Computed values

Formula & Symmetry & System & Theory & Result \\
\hline
silicon carbodiimide nitride & No. 41 & substitutional Pd impurity at the Si site (Pd_Si) & r²SCAN & QTAIM charge of the Pd atom with the defect in the +1 charge state 1.16 e; QTAIM charge of the Pd atom with the defect in the 0 charge state 1.12 e; QTAIM charge of the Pd atom with the defect in the -1 charge state 1.01 e; QTAIM charge of the Pd atom with the defect in the -2 charge state 0.82 e; QTAIM charge of the Pd atom with the defect in the -3 charge state 0.47 e; QTAIM charge of the Pd atom with the defect in the -4 charge state -0.07 e \\
cristobalite-like germanium diselenide & No. 122 & substitutional Pd impurity at the Ge site (Pd_Ge) & r2SCAN+rVV10 & QTAIM charge of the Pd atom with the defect in the -1 charge state 0.23 e; QTAIM charge of the Pd atom with the defect in the -2 charge state 0.16 e; QTAIM charge of the Pd atom with the defect in the -3 charge state 0.25 e \\